DFT results

Formula & System & Theory & Remark & Result \\
\hline
reaction CH3C* → CH3* + C* on Si-terminated ZrSi2(021) (axes c < a < b) & - & harmonic transition-state theory on optB88-vdW//rev-vdW-DF2 & the same calculation in rev-vdW-DF2 missed its lab check on barriers & log10(k_1/s⁻¹), forward step, T = 200 °C -2.7; log10(k_1/s⁻¹), forward step, T = 300 °C 0.0; log10(k_1/s⁻¹), forward step, T = 400 °C 1.9; log10 k_b (s⁻¹ per site, unit coverages) at 300 °C -4.5 \\
surface step SiF(ads) → F(ads) + Si(ads) on NiSi2(111) with Si termination & - & harmonic transition-state theory on rev-vdW-DF2 & this method missed its lab check on barriers & log10(k_1/s⁻¹), forward step, T = 200 °C 7.9; log10(k_1/s⁻¹), forward step, T = 300 °C 8.7; log10(k_1/s⁻¹), forward step, T = 400 °C 9.3; log10 k_b (s⁻¹ per site, unit coverages) at 300 °C 3.6 \\
Rh(C2H4)(CO)2(ads) → Rh(CO)2(ads) + C2H4(ads) on Rh(111) & - & harmonic transition-state theory on r2SCAN+rVV10//rev-vdW-DF2 & the same calculation in rev-vdW-DF2 missed its lab check on barriers; DFT didn't follow the whole path; the slab's lower magnetic state isn't used & log10(k_1/s⁻¹), forward step, T = 200 °C 6.0; log10(k_1/s⁻¹), forward step, T = 300 °C 7.2; log10(k_1/s⁻¹), forward step, T = 400 °C 8.0; log10 k_b (s⁻¹ per site, unit coverages) at 300 °C 7.7 \\
decomposition step of surface-bound cyclic C(CHC)CCHCHCH to cyclic C(CHC)CCCHCH plus adsorbed H on Ir(111) & - & harmonic transition-state theory on rev-vdW-DF2 & this method missed its lab check on barriers & log10(k_1/s⁻¹), forward step, T = 200 °C 3.6; log10(k_1/s⁻¹), forward step, T = 300 °C 5.5; log10(k_1/s⁻¹), forward step, T = 400 °C 6.9; log10 k_b (s⁻¹ per site, unit coverages) at 300 °C 7.5 \\
the reaction SiHCl2* → SiCl2* + H* on Ni-terminated δ-Ni2Si(100) (axes b < a < c) & - & harmonic transition-state theory on rev-vdW-DF2 & this method missed its lab check on barriers & log10(k_1/s⁻¹), forward step, T = 200 °C 11.1; log10(k_1/s⁻¹), forward step, T = 300 °C 11.5; log10(k_1/s⁻¹), forward step, T = 400 °C 11.8; log10 k_b (s⁻¹ per site, unit coverages) at 300 °C 12.6 \\
ligand dissociation Ni(CH3N(CH3)CH2CHN(CH3)CH3)* → Ni* + CH3N(CH3)CH2CHN(CH3)CH3* on the mixed Al/Ni-terminated (110) face of NiAl & - & harmonic transition-state theory on RPBE//rev-vdW-DF2 & the saddle has no imaginary mode on a rigid slab; DFT didn't follow the whole path & log10(k_1/s⁻¹), forward step, T = 200 °C -3.8; log10(k_1/s⁻¹), forward step, T = 300 °C -1.0; log10(k_1/s⁻¹), forward step, T = 400 °C 0.9; log10 k_b (s⁻¹ per site, unit coverages) at 300 °C 6.2 \\
CH3CO(ads) → CH3(ads) + CO(ads) on Mo(111) & - & harmonic transition-state theory on RPBE//rev-vdW-DF2 & - & log10(k_1/s⁻¹), forward step, T = 200 °C 6.8; log10(k_1/s⁻¹), forward step, T = 300 °C 8.0; log10(k_1/s⁻¹), forward step, T = 400 °C 8.8; log10 k_b (s⁻¹ per site, unit coverages) at 300 °C 4.3 \\
reaction Sc(CH3NCH2)(N(CH3)2)2* → Sc(N(CH3)2)2* + CH3NCH2* on Al/Sc-terminated Al3Sc(111) & - & harmonic transition-state theory on RPBE//rev-vdW-DF2 & - & log10(k_1/s⁻¹), forward step, T = 200 °C 10.4; log10(k_1/s⁻¹), forward step, T = 300 °C 10.9; log10(k_1/s⁻¹), forward step, T = 400 °C 11.2; log10 k_b (s⁻¹ per site, unit coverages) at 300 °C 10.1 \\
the reaction NH2* → NH* + H* on Al/Co-terminated CoAl(110) & - & harmonic transition-state theory on RPBE//rev-vdW-DF2 & - & log10(k_1/s⁻¹), forward step, T = 200 °C 7.7; log10(k_1/s⁻¹), forward step, T = 300 °C 8.7; log10(k_1/s⁻¹), forward step, T = 400 °C 9.3; log10 k_b (s⁻¹ per site, unit coverages) at 300 °C 3.4 \\
the reaction SiC* → C* + Si* on Al-terminated Al3Ti(110) & - & harmonic transition-state theory on rev-vdW-DF2 & this method missed its lab check on barriers & log10(k_1/s⁻¹), forward step, T = 200 °C 2.2; log10(k_1/s⁻¹), forward step, T = 300 °C 4.1; log10(k_1/s⁻¹), forward step, T = 400 °C 5.4; log10 k_b (s⁻¹ per site, unit coverages) at 300 °C 9.5 \\
Al(CH3O)Cl2* → AlCl2* + CH3O* on Al-terminated Al3Ta(110) & - & harmonic transition-state theory on r2SCAN+rVV10//rev-vdW-DF2 & the same calculation in rev-vdW-DF2 missed its lab check on barriers & log10(k_1/s⁻¹), forward step, T = 200 °C 1.8; log10(k_1/s⁻¹), forward step, T = 300 °C 3.7; log10(k_1/s⁻¹), forward step, T = 400 °C 5.1; log10 k_b (s⁻¹ per site, unit coverages) at 300 °C 11.0; log10 of the fraction of gas-phase collisions with the surface that lead to reaction at 300 °C 0.0 \\
reaction Ti(N(CH3)2)4* → Ti(N(CH3)2)3* + N(CH3)2* on Si-terminated C49-TiSi2(021) (axes a < c < b) & - & harmonic transition-state theory on rev-vdW-DF2 & this method missed its lab check on barriers & log10(k_1/s⁻¹), forward step, T = 200 °C 9.0; log10(k_1/s⁻¹), forward step, T = 300 °C 9.7; log10(k_1/s⁻¹), forward step, T = 400 °C 10.2; log10 k_b (s⁻¹ per site, unit coverages) at 300 °C -1.1; log10 of the fraction of gas-phase collisions with the surface that lead to reaction at 300 °C -0.1 \\
COH* ⟶ CO* + H* dissociation on the mixed Ru/Si-terminated (110) facet of RuSi (CsCl type) & - & harmonic transition-state theory on rev-vdW-DF2 & this method missed its lab check on barriers & log10(k_1/s⁻¹), forward step, T = 200 °C 6.8; log10(k_1/s⁻¹), forward step, T = 300 °C 7.9; log10(k_1/s⁻¹), forward step, T = 400 °C 8.7; log10 k_b (s⁻¹ per site, unit coverages) at 300 °C -4.9 \\
SiH3SiHSiH3* → SiH3SiH* + SiH3* on Si-terminated CoSi2(111) & - & harmonic transition-state theory on RPBE//rev-vdW-DF2 & a bond is so stretched that an adsorbate may be little more than its pieces; the saddle has no imaginary mode on a rigid slab & log10(k_1/s⁻¹), forward step, T = 200 °C 10.4; log10(k_1/s⁻¹), forward step, T = 300 °C 10.7; log10(k_1/s⁻¹), forward step, T = 400 °C 11.0 \\
the reaction SiFI* → SiI* + F* on Si-terminated tetragonal MoSi2(112) & - & harmonic transition-state theory on rev-vdW-DF2 & this method missed its lab check on barriers; the surface itself rearranges; no saddle was found on the path & log10(k_1/s⁻¹), forward step, T = 200 °C 5.8; log10(k_1/s⁻¹), forward step, T = 300 °C 7.2; log10(k_1/s⁻¹), forward step, T = 400 °C 8.2; log10 k_b (s⁻¹ per site, unit coverages) at 300 °C 4.3 \\
the reaction SiH3CH3* → CH3* + SiH3* on Si-terminated IrSi(011) (axes b < a < c) & - & harmonic transition-state theory on rev-vdW-DF2 & this method missed its lab check on barriers; it probably has a faster way to split; further bonds break past the saddle & log10(k_1/s⁻¹), forward step, T = 200 °C -3.5; log10(k_1/s⁻¹), forward step, T = 300 °C -0.8; log10(k_1/s⁻¹), forward step, T = 400 °C 1.1; log10 k_b (s⁻¹ per site, unit coverages) at 300 °C -13.0; log10 of the fraction of gas-phase collisions with the surface that lead to reaction at 300 °C -12.9 \\
reaction Ru(Cp)* + O* → Ru* + cyclo[CH(O)CHCHCHCH]* on Ru(10-11) & - & harmonic transition-state theory on optB88-vdW//rev-vdW-DF2 & the same calculation in rev-vdW-DF2 missed its lab check on barriers; the path may rise further; a lower path, on which other bonds change too, may exist; only an estimate, as no saddle converged & common logarithm of the rate constant of the forward reaction in s⁻¹ per site, at 200 °C and unit coverages -15.4; common logarithm of the rate constant of the forward reaction in s⁻¹ per site, at 300 °C and unit coverages -10.7; common logarithm of the rate constant of the forward reaction in s⁻¹ per site, at 400 °C and unit coverages -7.4; log10 k_b (s⁻¹ per site, unit coverages) at 300 °C 0.5 \\
SiH2CH3* decomposition to CH3* and SiH2* over the Si-terminated (210) facet of TiSi (lattice parameters ordered b < c < a) & - & harmonic transition-state theory on optB88-vdW//rev-vdW-DF2 & the same calculation in rev-vdW-DF2 missed its lab check on barriers & log10(k_1/s⁻¹), forward step, T = 200 °C 0.1; log10(k_1/s⁻¹), forward step, T = 300 °C 2.4; log10(k_1/s⁻¹), forward step, T = 400 °C 4.0; log10 k_b (s⁻¹ per site, unit coverages) at 300 °C 8.1 \\
reaction between adsorbed CpTiCl3 and adsorbed AlCl3 to form adsorbed CpTiCl2 and AlCl4 on γ-TiAl(110) with Al termination & - & harmonic transition-state theory on r2SCAN+rVV10//rev-vdW-DF2 & the same calculation in rev-vdW-DF2 missed its lab check on barriers; the energy of spin polarization is rev-vdW-DF2's; DFT didn't follow the whole path; the slab's lower magnetic state isn't used; further bonds break past the saddle & common logarithm of the rate constant of the forward reaction in s⁻¹ per site, at 200 °C and unit coverages 9.2; common logarithm of the rate constant of the forward reaction in s⁻¹ per site, at 300 °C and unit coverages 9.5; common logarithm of the rate constant of the forward reaction in s⁻¹ per site, at 400 °C and unit coverages 9.7; log10 k_b (s⁻¹ per site, unit coverages) at 300 °C 5.1 \\
Al(C2H5)Cl2* → AlCl2* + C2H5* on Al-terminated RuAl(100) & - & harmonic transition-state theory on RPBE//rev-vdW-DF2 & - & log10(k_1/s⁻¹), forward step, T = 200 °C 0.8; log10(k_1/s⁻¹), forward step, T = 300 °C 2.8; log10(k_1/s⁻¹), forward step, T = 400 °C 4.2; log10 k_b (s⁻¹ per site, unit coverages) at 300 °C 6.8; log10 of the fraction of gas-phase collisions with the surface that lead to reaction at 300 °C -4.3 \\
reaction Al(hfac)(CH3)2* → Al(hfac)(CH3)* + CH3* on Cu(111) & hfac: hexafluoroacetylacetonate & harmonic transition-state theory on RPBE//rev-vdW-DF2 & the reactant is unbound in this method, so this means little & log10(k_1/s⁻¹), forward step, T = 200 °C -8.7; log10(k_1/s⁻¹), forward step, T = 300 °C -5.3; log10(k_1/s⁻¹), forward step, T = 400 °C -3.0 \\
reaction of surface-bound C6H6 with one oxygen adatom to yield an adsorbed CCHCHCHCHCH ring and adsorbed OH on the (110) face of tungsten & - & harmonic transition-state theory on r2SCAN+rVV10//rev-vdW-DF2 & the same calculation in rev-vdW-DF2 missed its lab check on barriers & common logarithm of the rate constant of the forward reaction in s⁻¹ per site, at 200 °C and unit coverages -3.1; common logarithm of the rate constant of the forward reaction in s⁻¹ per site, at 300 °C and unit coverages -0.3; common logarithm of the rate constant of the forward reaction in s⁻¹ per site, at 400 °C and unit coverages 1.7; log10 k_b (s⁻¹ per site, unit coverages) at 300 °C 11.0 \\
reaction CuH* + H* → Cu* + H2* on Al-terminated θ-CuAl2(001) & - & harmonic transition-state theory on RPBE//rev-vdW-DF2 & the saddle is only one stage's, and another may be higher; a lower minimum lies just before the saddle; DFT didn't follow the whole path & common logarithm of the rate constant of the forward reaction in s⁻¹ per site, at 200 °C and unit coverages 5.9; common logarithm of the rate constant of the forward reaction in s⁻¹ per site, at 300 °C and unit coverages 7.2; common logarithm of the rate constant of the forward reaction in s⁻¹ per site, at 400 °C and unit coverages 8.2 \\
the reaction CH3CH2OH* → CH3CHOH* + H* on Ni(111) & - & harmonic transition-state theory on rev-vdW-DF2 & this method missed its lab check on barriers & log10(k_1/s⁻¹), forward step, T = 200 °C 6.4; log10(k_1/s⁻¹), forward step, T = 300 °C 7.5; log10(k_1/s⁻¹), forward step, T = 400 °C 8.3; log10 k_b (s⁻¹ per site, unit coverages) at 300 °C 8.0; log10 of the fraction of gas-phase collisions with the surface that lead to reaction at 300 °C -3.4 \\